First-principles data

BaSrZr2O6 (space group P4/mmm) | PBE (remark: doubtful) | hole effective mass (harmonic mean over directions) 1.195 m_e
Ge2N2O (space group Cmc2_1, orthorhombic) | PBEsol | hole effective mass (harmonic mean over directions) 1.516 m_e
NaLaSn2O6 (space group P4/mmm, tetragonal) | LDA (remark: doubtful) | hole effective mass (harmonic mean over directions) 2.200 m_e
LiBiSn2O6 (space group R3, rhombohedral) | PBEsol | hole effective mass (harmonic mean over directions) 1.677 m_e | highest zone-center phonon frequency of the computed cell 692.9 cm⁻¹
ordered In0.5Al0.5ScO3 (space group R3, rhombohedral) | LDA | hole effective mass (harmonic mean over directions) 1.592 m_e | polycrystalline shear modulus in the Voigt-Reuss-Hill approximation 85.37 GPa | Young's modulus (Voigt–Reuss–Hill average) 224.8 GPa | stiffness matrix element C11 347.9 GPa | stiffness matrix element C12 179.3 GPa | stiffness matrix element C13 132.3 GPa
ordered In0.5Ga0.5S0.25Se0.75 (space group P3m1, trigonal) | PBE+D3(BJ) | hole effective mass (harmonic mean over directions) 0.176 m_e
BiSbSe3 (space group Cc, monoclinic) | GLLB-SC | hole effective mass (harmonic mean over directions) 0.726 m_e
Ag2TaNbO6 (space group R-3), 1 + 1 superlattice | PBEsol | hole effective mass (harmonic mean over directions) 1.625 m_e
ordered Zn0.5Cd0.5CO3 (space group R32, rhombohedral), SL with (m, n) = (2, 2) | PBE | hole effective mass (harmonic mean over directions) 2.086 m_e
ordered Ba0.5Sr0.5O2 (space group Pmmn, orthorhombic), SL with (m, n) = (2, 2) | rSCAN (remark: doubtful) | hole effective mass (harmonic mean over directions) 3.025 m_e
rock salt BaSe (space group Fm-3m, cubic) | PBEsol | hole effective mass (harmonic mean over directions) 0.434 m_e
GeSiAs2O (space group Cc, monoclinic) | PBEsol | hole effective mass (harmonic mean over directions) 0.516 m_e
ordered Cd0.5Zn0.5Se0.5S0.5 (space group Pmm2, orthorhombic), SL with (m, n) = (3, 3) | PBEsol | hole effective mass (harmonic mean over directions) 0.269 m_e
MoTeSe (space group R3m, rhombohedral) | PBE+D3(BJ) | hole effective mass (harmonic mean over directions) 1.063 m_e | polycrystalline shear modulus in the Voigt-Reuss-Hill approximation 37.29 GPa | Young's modulus (Voigt–Reuss–Hill average) 90.84 GPa | stiffness matrix element C11 158.8 GPa | stiffness matrix element C12 37.06 GPa | stiffness matrix element C13 21.16 GPa
CsSc2CAs (space group P4mm, tetragonal) | PBEsol (remark: doubtful) | hole effective mass (harmonic mean over directions) 0.970 m_e
ordered Zn0.25Cd0.25Hg0.5S (space group Pm, monoclinic), SL with (m, n) = (1, 1) | PBEsol (remark: doubtful: the gap is so narrow that the bands may be inverted) | hole effective mass (harmonic mean over directions) 0.127 m_e
GaBiSb2Se6 (space group P1, triclinic), SL with (m, n) = (2, 2) | PBE | hole effective mass (harmonic mean over directions) 0.653 m_e
SnPbS2 (space group Pmn21), 2 + 2 superlattice | rev-vdW-DF2 | hole effective mass (harmonic mean over directions) 0.366 m_e
ordered MoS0.5Se1.5 (space group P3m1, trigonal) | LDA | hole effective mass (harmonic mean over directions) 0.934 m_e
SbAsSSeI2 (space group P2_1, monoclinic), SL with (m, n) = (2, 2) | PBE+D3(BJ) (remark: doubtful) | hole effective mass (harmonic mean over directions) 0.544 m_e
ordered W0.5Mo0.5SeTe (space group P3m1, trigonal) | rev-vdW-DF2 | hole effective mass (harmonic mean over directions) 1.114 m_e
β-TeO3 | r²SCAN | hole effective mass (harmonic mean over directions) 2.682 m_e
ordered AlSb0.5As0.5 (space group Pca2_1, orthorhombic), SL with (m, n) = (2, 2) | PBE+D3(BJ) | hole effective mass (harmonic mean over directions) 0.250 m_e
ordered SnS0.25Se0.75 (space group Pm, monoclinic) | rev-vdW-DF2 (remark: doubtful) | hole effective mass (harmonic mean over directions) 0.465 m_e